DFT results

Within transition-state theory on r2SCAN+rVV10, the reaction Mo(CO)6 → Mo(CO)5* + CO* at a full inhibitor layer of 1-octanethiol (bound by OctSH → C8H17S* + ½ H2; 5.9 per nm²) on bare Mo(110) (1.54 nm² cell, gas at 10 Pa) (remark: not checked against measurements; from a constrained structure, not a true saddle; the inhibitors move aside, over an unknown barrier; the top may be a constrained point on the way into the layer; with estimated vibrations) is found to have a log10 of the frequency factor for reaction of the adsorbed molecule in s⁻¹ at 250 °C of 12.1 and a base-10 logarithm of the unimolecular rate constant from the adsorbed state in s⁻¹ at 250 °C of -49.1.
A C atom (bonded to 2 H and C) of gaseous vinyltrimethylsilane (SiMe3(vinyl)) (isolated gas-phase molecule) was studied in PBEsol ΔSCF on r2SCAN+rVV10 geometries, where its C 1s core ionization energy (vacuum-level reference, calibrated using one measured peak) equals 290.23 eV and its C 1s BE shift from C with 4 bonded H neighbors in CH$_4$ vapor equals -0.61 eV.
Rh2As in Fm-3m was studied in DFT-PBEsol, where its lattice parameter a equals 5.664 Å. Measurements on it find a = 5.678 Å (α, anti-CaF2 type (C1)).
Within r2SCAN+rVV10, a parallel bilayer of H-MoTe2 with its upper layer shifted 1/6 of the cell's long diagonal from AbA AbA stacking (at +2% biaxial strain, sites lettered from the bottom, anions in capitals, AbA BcB is at 1/3) (remark: not checked against measurements) is found to have a ΔE$_{tot}$ w.r.t. AbA BcB stacking of 58.53 meV per unit cell, an interlayer separation measured between the facing planes of atoms of 3.966 Å and an out-of-plane potential difference (top minus bottom, in vacuum) of -9.8 mV.
Within transition-state theory on ωB97M-V//r2SCAN+rVV10 with a CCSD(T) cluster correction, the reaction O-H* + SiCl4 → O-SiCl3* + HCl (first ligand exchange) on α-cristobalite SiO$_2$(101) with single silanols (one OH per surface Si) at 4.9 per nm² (1.63 nm² simulation cell) (remark: r2SCAN+rVV10 missed its lab check on barriers) is found to have a log10 of the number of barrier crossings per second per free site from the gas at 1 Torr, 100 °C of -7.3, a log10 of the number of barrier crossings per second per free site from the gas at 1 Torr, 200 °C of -5.6, a log10 of the number of barrier crossings per second per free site from the gas at 1 Torr, 300 °C of -4.5, a log10 of the number of barrier crossings per second per free site from the gas at 1 Torr, 400 °C of -3.7, a log10 k (s⁻¹) for barrier crossing from the adsorbed state, 100 °C of -1.7 and a log10 k (s⁻¹) for barrier crossing from the adsorbed state, 200 °C of 1.0.
An O atom (bonded to 2 In and 1 Zn at 1.93 to 2.24 Å) in a-InZnO (In:Zn = 2:1) (pristine, quenched model 2) was studied in r2SCAN with semicore states (remark: such values missed their lab check; a learned potential made the glass), where its ¹⁷O NMR quadrupolar coupling parameter C_Q equals 5.29 MHz.
the gas-phase reaction WOBr4 + NH3 → WOBr3(NH2) + HBr was studied in ωB97M-V (remark: the program warned about an electronic state), where its imaginary frequency of the transition state (absolute value) equals 96 cm⁻¹, its d$_{TS}$(N-H), breaking bond equals 1.136 Å, its d$_{TS}$(W-Br), breaking bond equals 3.782 Å, its R$_{TS}$(Br-H) for bond formation equals 1.872 Å and its R$_{TS}$(W-N) for bond formation equals 2.155 Å.
Within HISS, interstitial carbon in α-Al$_2$O$_3$ in R-3c (net spin moment: 0 μB for charge +4, 1 μB for charge +3, metastable defect configuration for charge +4) (remark: the same atoms are lower as another defect; an unsure charge correction; this method missed its lab check) is found to have an E(3+/4+) - E$_{VBM}$ of 2.49 eV and an E$_{CBM}$ - E(3+/4+) of 6.96 eV.
Within ωB97M-V/SMD//B3LYP-D4, the aqueous cleavage of the Si-Cl bond of SiH(SiH3)2-Cl (a cluster model of silicon after a halogen's etch) by water (helped by HF) (3 further explicit waters, etchant at 1 mol/L, associative path) (remark: this method missed its lab check; the change with temperature is unreliable; rough, as its top isn't a saddle) is found to have an activation free energy at 80 °C (largest rise from the reactants or any earlier minimum) of 44.4 kJ mol⁻¹ and a log10 k (Eyring, per bond, k in s⁻¹, 80 °C, 1 M etchant) of 6.3.
Pt(C$_3$H$_4$N$_2$)(OH)(H$_2$O)$_2$⁺ (aq) (square planar, singlet, ligand bound by 1 ring N, protonated at ring N; ligand, in any protonation state: pyrazole) was studied in B3LYP-D4/C-PCM with no outer waters, where its highest harmonic frequency equals 3782 cm⁻¹.
Within r2SCAN-D4//ωB97X-D3(BJ), the gas-phase dissociative electron attachment e⁻ + SiCl3(OPh) → SiCl2(OPh) + Cl⁻ (remark: not checked against measurements) is found to have a thermodynamic threshold (T = 0 K) of 1.10 eV.
An O atom (bonded to 3 In and 1 Zn; 3.00 Å from the defect) at an O vacancy holding one H (charge +1; as H on metal; the missing O was bonded to 3 In; nearest metals In at 2.0 Å, In at 2.0 Å, In at 2.2 Å, Ga at 3.5 Å and Zn at 3.7 Å) in amorphous multicomponent oxide with In, Ga and Zn cations in a mole ratio of 3:1:2 was studied in DFT-r2SCAN (remark: such values missed their lab check; a learned potential made the glass; the sign means little, as η is near 1), where its ¹⁷O NMR quadrupolar coupling parameter C_Q equals 1.68 MHz and its asymmetry parameter η of the electric field gradient tensor equals 0.90.
Within DFT (LDA), polar orthorhombic (Pca21) Hf0.5Zr0.5O2 with Ga on 6.25% of the cation sites and compensating vacancies on 1.56% of the O sites ((111) film at +2% biaxial strain, one quasi-random Hf15Zr15Ga2O63 cell, single domain, axis 1 the long one and 3 along the polarization as counted from fluorite) (remark: not checked against measurements; functionals disagree widely) is found to have an e$_{33}$ of -1.28 C/m².
Within DFT-PBEsol, YNi$_4$Si in Cmmm (DFT-r2SCAN optimised structure, c$_0$ < a$_0$ < b$_0$) is found to have a product of bulk resistivity and electron mean free path for current along a, with constant mean free path of 14.5 ×10⁻¹⁶ Ω m², a resistivity–mean free path product for transport along b, constant-λ approximation of 9.44 ×10⁻¹⁶ Ω m², a resistivity–mean free path product for transport along c, constant-λ approximation of 10.3 ×10⁻¹⁶ Ω m² and a resistivity × mean free path (constant MFP, based on direction-averaged conductivity) of 11.0 ×10⁻¹⁶ Ω m².
Within DFT-r2SCAN, the bound H–vacancy pair, with the vacancy on the N site, in ZrN in Fm-3m (nearest neighbors of H: 6 Zr) (remark: not checked against measurements) is found to have a binding energy of interstitial hydrogen to the vacancy excluding ZPE (positive for attraction) of 1.88 eV and a vacancy trapping energy of interstitial hydrogen with zero-point correction (positive when trapping is favorable) of 1.99 eV.
Substitutional sulfur on the silicon site in zinc-blende SiGe (ordered alloy, total magnetic moment 1 μB for q = +1 and 0 μB for q = 0) was studied in HISS (remark: such barriers missed their lab check, and real ones can be far lower), where its Marcus barrier height for electron trapping at the defect with charge +1 equals 0.76 eV.
Within ωB97M-V/SMD//B3LYP-D4, the second transition state in the aqueous cleavage of the Si-H bond of SiH2(GeH3)-H (a cluster model of SiGe) by HF (3 further explicit waters, etchant at 1 mol/L, associative path; at this point: Si-H breaks and H transfer) is found to have a Wiberg bond order between the central Si and the leaving H of 0.43, an IAO charge on the central Si atom of 0.78 e and an intrinsic atomic orbital (IAO) charge of the departing hydrogen of -0.28 e.
Within r2SCAN+rVV10, the etch step *Hf + *OH + HF(g) → *Hf-F + H2O(g) (HF turning OH into H2O) on hydroxylated (-111)-oriented monoclinic HfO$_2$ bearing 2.3 terminal hydroxyls and 2.3 bridging hydroxyls (OH) per nm² (in-plane supercell area: 1.31 nm2) (remark: the saddle covers only a later part of the step) is found to have a hafnium-fluorine distance in the transition-state geometry, for the bond that forms of 2.76 Å, an oxygen-hydrogen distance in the transition-state geometry, for the bond that forms of 0.97 Å, a F-H separation at the saddle point (bond broken in the reaction) of 2.27 Å, an O-Hf separation at the saddle point (bond broken in the reaction) of 2.23 Å and a lower bound on the magnitude of the transition-state imaginary frequency of 85 cm⁻¹.
Within rev-vdW-DF2, CH$_2$CHCH$_2$NC adsorbed at the Ni-terminated (100) face of δ-Ni$_2$Si, with axes b < a < c is found to have a closest C(ads)–Ni(surf) contact of 1.79 Å, a maximum C–N bond distance in the adsorbate of 1.43 Å and a max. C-C bond length (adsorbate) of 1.52 Å.
Within PBE0-D3(BJ), the gas-phase reaction InH3(NMe3) → InH3 + NMe3 is found to have a r(In-N), leaving ligand, reactant geometry of 2.382 Å, a Wiberg-Mayer bond order to the leaving group (total) of 0.35, a relaxed force constant of the breaking bond of 73 N/m, a Q$_{Bader}$(L), L = leaving ligand, reactant geometry of 0.10 e and a vertical bond dissociation energy, electronic energy only of 105 kJ mol⁻¹.
Within RPBE on r2SCAN geometries, one impact of a neutral 4 eV Xe atom on bare Pt(111) slab (snapshot at maximum force on the projectile, 45° off normal, 0 K slab, initial line of flight 1.63 and 1.95 Å from two outermost-layer Pt atoms) (remark: not checked against measurements; one trajectory, not a mean) is found to have a system potential energy measured from that of the unperturbed target and the free projectile of 2.41 eV.
HfO$_2$ (polar orthorhombic, Pca2_1) co-doped with La on 6.25% and Sc on 6.25% of cation sites, with charge-compensating vacancies on 3.12% of the O sublattice (zero stress, single Hf$_{28}$La$_2$Sc$_2$O$_{62}$ SQS, homogeneous polarization switching via Pbcm, O ions crossing the cation planes) was studied in r2SCAN+rVV10, where its transition-state volume per cation equals 33.07 Å^3 and its calculated bandgap energy (at the transition state) equals 3.81 eV.
Within transition-state theory on rev-vdW-DF2//r2SCAN+rVV10 (no better than guessing on published processes), the initial uptake of bis(tert-butylimido)bis(dimethylamido)molybdenum after the inhibitor ethanol (100 Pa; a full layer wherever it stays) on bare TiN(100) versus amorphous SiO2 with 4.1 OH per nm² (precursor at 10 Pa) (remark: this method missed its lab check on sticking probabilities; first steps on ideal surfaces, not a film's selectivity; one patch of a glass that a learned potential made; the slab has a lower form; this approach missed its lab check on selectivity; uptake on SiO2 may be too high; uptake on TiN(100) may be too low) is found to have a lg of the uptake rate on TiN(100) relative to that on SiO$_2$, at 150 °C of -55.6, a lg of the uptake rate on TiN(100) relative to that on SiO$_2$, at 250 °C of -47.1 and a lg of the uptake rate on TiN(100) relative to that on SiO$_2$, at 350 °C of -41.3.
Ru interstitial in a-SiBCN with 8% H (charge state +1, E$_F$ at midgap, averaged over the lowest-energy site of each cell) was studied in DFT-r2SCAN (remark: not checked against measurements; the glass is a bond-switching model; the guest binds to a flaw of the glass in some cells; charge or spin leaves the guest in some cells; the glass settled further in some cells), where its insertion energy relative to bulk Ru equals 1.47 eV and its insertion energy relative to an isolated Ru atom equals -4.80 eV.
Within DFT-PBEsol, N at the (10-11)[1-210] symmetric tilt grain boundary in hcp Ru (1.52 solute atoms per nm²) (remark: the same calculation in r2SCAN missed its lab check) is found to have a ΔE$_{seg}$ of the lowest-energy segregation site vs. the most stable bulk Ru site (negative = favourable) of -0.70 eV.
single Ta atom on free-standing ML 1H-WS$_2$ with an in-plane S divacancy, both vacancies in the top face at adjacent sites was studied in r2SCAN+rVV10 (remark: this method missed its lab check), where its E$_b$ at the lowest-energy site, relative to the free atom (positive = bound) equals 6.71 eV, its adsorption energy at the most stable site relative to bulk Ta, negative if more stable than the bulk equals 1.60 eV and its lowest-energy-site energy with respect to an adatom on the pristine monolayer equals -4.36 eV.
a cubic AlN (100) slab model (rock salt, Fm-3m, 4 cation layers, no substrate) (without adsorbed species) was studied in HSE06 on r2SCAN+rVV10 geometries (remark: not checked against measurements), where its E$_{surf}$ (mean of both faces) equals 1.49 J m-2, its total energy minus that of bulk wurtzite (B4, P63mc) equals 690.6 meV per cation, its energy of the crystal that it was cut from relative to the bulk wurtzite (P63mc) phase equals 313.3 meV per cation and its magnitude of the vacuum-level step across the film equals 0.00 eV.
Within DFT-HSE06, interstitial F in amorphous In-Ga oxide (In:Ga = 2:1) (at a site where it rests at charge -1 as a fluoride ion, with F bonded to Ga at 2.07 Å, In at 2.24 Å, In at 2.29 Å, Fermi level at the conduction band minimum, against ½F2) (remark: a learned potential made the glass; not checked against measurements; one site in one model) is found to have a formation energy in charge state -1 of -1.99 eV.
gaseous AlH(OH)2 (name: hydridodihydroxoaluminium) was studied in binary-encounter-Bethe (BEB) theory on Hartree-Fock orbitals with an ωB97M-V threshold (remark: not checked against measurements), where its total ionisation cross section σ$_{ion}$ for 12 eV electrons equals 0.0307 Å², its total ionisation cross section σ$_{ion}$ for 15 eV electrons equals 0.520 Å², its total ionisation cross section σ$_{ion}$ for 20 eV electrons equals 1.88 Å², its total ionisation cross section σ$_{ion}$ for 30 eV electrons equals 3.98 Å², its total ionisation cross section σ$_{ion}$ for 50 eV electrons equals 5.81 Å² and its total ionisation cross section σ$_{ion}$ for 70 eV electrons equals 6.34 Å².
An inhibitor layer of 1-hexene (bound by BuCHCH2 → C6H11* + ½ H2) on bare copper(111) (in-plane cell area 1.48 nm², areal density of 0.7 molecules/nm²) was studied in r2SCAN+rVV10, where its mean d_C-Cu at the adsorbate-surface interface equals 2.11 Å, its mean Bader charge of the largest adsorbed fragment of a molecule equals -0.26 e and its change in the cell's dipole moment from the uninhibited surface (positive if its positive end points outward) equals 0.50 e Å.
An In atom (bonded to 5 O; 2.61 Å from the defect) at interstitial H (charge -1; as a hydroxyl; nearest metals Zn at 2.3 Å, In at 2.6 Å, In at 2.8 Å, Zn at 2.9 Å and In at 2.9 Å) in amorphous In-Ga-Zn oxide (In:Ga:Zn = 5:1:6) was studied in DFT-r2SCAN (remark: such values missed their lab check, which had only other elements; a learned potential made the glass; it may ionize in a larger cell; metals trap two of the electrons, and in HSE06 such forms are almost never as stable as charge +1), where its ¹¹⁵In quadrupolar coupling constant C_Q equals 217 MHz and its asymmetry parameter η of the electric field gradient tensor equals 0.76.
Within ωB97M-V/SMD//B3LYP-D4, the aqueous cleavage of the Si-O bond of Si(CH3)(OH)2-OSiH3 (a cluster model of a low-k organosilicate) by NH2OH (by its O) (3 further explicit waters, etchant at 1 mol/L, associative path) (remark: this method missed its lab check) is found to have a ΔE$_{elec}$ of the reactant complex vs. separated reactants of -38.0 kJ mol⁻¹, an E$_{el}$(TS1, Si-O formation) − E$_{el}$(separated reactants) of -11.0 kJ mol⁻¹, an electronic energy of the intermediate (IM, adduct) relative to the separated-reactant asymptote of -22.4 kJ mol⁻¹, a second-step (Si–O bond scission) transition-state electronic energy relative to the reactants at infinite separation of 31.2 kJ mol⁻¹ and an electronic energy change from the isolated reactants to the product complex of -21.4 kJ mol⁻¹.